Calculated properties

Formula & Symmetry & System & Method & Remark & Result \\
\hline
tetragonal Ta4N5 & I4/m, no. 87 & interstitial scandium atom (Sc_i) & PBEsol on r2SCAN geometries & not checked against measurements & E_sol(Sc) vs. bulk Sc -1.91 eV \\
trigonal Ta2N & P-31m, no. 162 & magnesium-on-tantalum substitution (Mg_Ta) & optB86b-vdW on r2SCAN geometries & not checked against measurements & Mg impurity formation energy, referenced to bulk Mg and bulk Ta 1.08 eV \\
orthorhombic TiSi2 & Cmcm, no. 63 & beryllium-on-silicon substitution (Be_Si), most stable of the symmetry-inequivalent sites & RPBE on r2SCAN geometries & not checked against measurements & Be impurity formation energy, referenced to bulk Be and bulk Si -0.09 eV \\
interstitial Mn in amorphous Si2N2O & - & total charge +1, EF halfway between the band edges, sample mean over cells with the metal at each cell's lowest-energy site & r2SCAN+rVV10 on r2SCAN geometries & not checked against measurements; a learned potential made the glass; the guest binds to a flaw of the glass in some cells & solution energy with bulk manganese as the reference state 0.91 eV; solution energy relative to an isolated Mn atom -2.54 eV \\
hexagonal Pd2Si & P-62m, no. 189 & cadmium-on-palladium substitution (Cd_Pd), most stable of the symmetry-inequivalent sites & r²SCAN & not checked against measurements & Cd impurity formation energy, referenced to bulk Cd and bulk Pd 1.06 eV \\
TiC & Fm-3m & Be on Ti's site & RPBE on r2SCAN geometries & not checked against measurements & Be impurity formation energy, referenced to bulk Be and bulk Ti 4.63 eV \\
cubic RuSi & Pm-3m, no. 221 & platinum-on-silicon substitution (Pt_Si), element-rich limits at μi = μi(pure element) or where a vacancy formation energy reaches zero, other compounds neglected & r²SCAN & not checked against measurements & Pt impurity formation energy in the Ru-rich limit, referenced to bulk Pt 2.03 eV; Pt impurity formation energy in the Si-rich limit, referenced to bulk Pt 2.30 eV \\
tetragonal IrO2 & P42/mnm, no. 136 & indium-on-oxygen substitution (In_O) & RPBE on r2SCAN geometries & not checked against measurements & dissolution energy of In with bulk In and O2 as reference states 5.52 eV \\
RhSi & Pnma & interstitial Nb & r²SCAN & not checked against measurements; it pushes an atom of Rh off its site & E_sol(Nb) vs. bulk Nb 3.75 eV \\
tetragonal NbAl3 & I4/mmm, no. 139 & platinum-on-aluminum substitution (Pt_Al), most stable of the symmetry-inequivalent sites & PBEsol on r2SCAN geometries & not checked against measurements & Pt impurity formation energy, referenced to bulk Pt and bulk Al -0.68 eV \\
interstitial Co in amorphous AlN & - & total charge +3, EF halfway between the band edges, sample mean over cells with the metal at each cell's lowest-energy site & r²SCAN & not checked against measurements; a learned potential made the glass; an electronic state is unsure; charge or spin leaves the guest in some cells & solution energy with bulk cobalt as the reference state 4.16 eV; solution energy relative to an isolated Co atom -0.47 eV \\
cubic NiAl & Pm-3m, no. 221 & antimony-on-nickel substitution (Sb_Ni), element-rich limits at μi = μi(pure element) or where a vacancy formation energy reaches zero, other compounds neglected & RPBE on r2SCAN geometries & not checked against measurements; may not be converged with the cell's size & Sb impurity formation energy in the Ni-rich limit, referenced to bulk Sb 3.87 eV; Sb impurity formation energy in the Al-rich limit, referenced to bulk Sb 2.83 eV \\
cubic AuAl2 & Fm-3m, no. 225 & hafnium-on-aluminum substitution (Hf_Al) & r²SCAN & not checked against measurements & Hf impurity formation energy, referenced to bulk Hf and bulk Al 0.65 eV \\
interstitial Ir in amorphous SrTiO3 & - & total charge +1, EF halfway between the band edges, sample mean over cells with the metal at each cell's lowest-energy site & r²SCAN & not checked against measurements; a learned potential made the glass & solution energy with bulk iridium as the reference state 2.19 eV; solution energy relative to an isolated Ir atom -4.92 eV \\
Hf & P63/mmc & B trapped at a vacancy, B next to 6 Hf, including the vacancy's formation, B taken from B2H6 with release of H2 & PBEsol on rescaled r2SCAN geometries & not checked against measurements; a site further from the vacancy may bind it more & E_sol (no ZPE) 2.06 eV; solution energy E_sol with r²SCAN ZPE 1.74 eV \\
interstitial Rh in amorphous GeSe2 & - & total charge -1, EF halfway between the band edges, sample mean over cells with the metal at each cell's lowest-energy site & HSE06 on r2SCAN geometries & not checked against measurements; a learned potential made the glass; the guest binds to a flaw of the glass in some cells & solution energy relative to an isolated Rh atom -5.34 eV \\
MgAl2O4 in the amorphous state & - & one Ar atom, lowest-energy interstitial site of one cell, centre 2.42 Å from the nearest pristine host atom, shortest contact with the host Ar···O 2.67 Å & rev-vdW-DF2 on r2SCAN+rVV10 geometries & not checked against measurements; a learned potential made the glass; bonds of the glass change & energy of solution from the gas phase (negative if energetically favourable) 1.52 eV \\
hexagonal TaB2 & P6/mmm, no. 191 & Cl bound to the Ta vacancy, Cl coordinated by 10 B and 2 Ta, vacancy formation energy included, Cl from HCl releasing H2, removed Ta referenced to elemental Ta & r²SCAN & not checked against measurements; the real crystal is probably full of vacancies, unlike this ideal one & E_sol (no ZPE) 7.88 eV; solution energy E_sol including zero-point energy 7.88 eV \\
tetragonal MoSi2 & I4/mmm, no. 139 & interstitial chromium atom (Cr_i) & r²SCAN & not checked against measurements; may not be converged with the cell's size & E_sol(Cr) vs. bulk Cr 6.08 eV \\
HfB2 & P6/mmm & F trapped at a vacancy of Hf, F next to 6 B and 2 Hf, including the vacancy's formation, F taken from F2 gas, removed Hf referred to the pure element & PBEsol on rescaled r2SCAN geometries & not checked against measurements & E_sol (no ZPE) 5.17 eV; solution energy E_sol with r²SCAN ZPE 5.19 eV \\
cubic NiSi2 & Fm-3m, no. 225 & tin-on-nickel substitution (Sn_Ni) & optB86b-vdW on r2SCAN geometries & not checked against measurements & Sn impurity formation energy, referenced to bulk Sn and bulk Ni 4.97 eV \\
hexagonal TaN & P-62m, no. 189 & ruthenium-on-tantalum substitution (Ru_Ta), most stable of the symmetry-inequivalent sites, chemical-potential limits from the pure elements or the onset of spontaneous vacancies, other compounds neglected & optB86b-vdW on r2SCAN geometries & not checked against measurements; may not be converged with the cell's size & Ru impurity formation energy in the Ta-rich limit, referenced to bulk Ru 3.22 eV; Ru impurity formation energy in the N-rich limit, referenced to bulk Ru 0.54 eV \\
interstitial Nb in amorphous Ru37Ta37N26 & - & atom relaxed after insertion at the largest voids, unweighted mean over sites & r²SCAN & not checked against measurements; a learned potential made the glass & solution energy with bulk niobium as the reference state 0.12 eV \\
hexagonal Ti5Si3 & P63/mcm, no. 193 & beryllium-on-titanium substitution (Be_Ti), most stable of the symmetry-inequivalent sites & optB86b-vdW on r2SCAN geometries & not checked against measurements & Be impurity formation energy, referenced to bulk Be and bulk Ti 1.74 eV \\